Computed values

formula, case, functional, remark, BE(Cl 2p3/2) relative to E_vac of the surface prior to adsorption (single-line experimental calibration) [eV]
"Si(111), with one Cl on each top Si atom", "surface Cl atom (bonded to Ru of the adsorbate; 2.3 Å above the adsorbate-free surface's top heavy atom) beside reacted RuO4 (split into ClO2Ru (with Cl from the slab, on Si) and 2 × O (on Si)), coverage 0.87 per nm²", HSE06 ΔSCF on r2SCAN+rVV10 geometries, "its lab check passed, but had no case like this; other products may be lower; less sure, as electrons probably drifted into a level that the hole pulls down", 203.94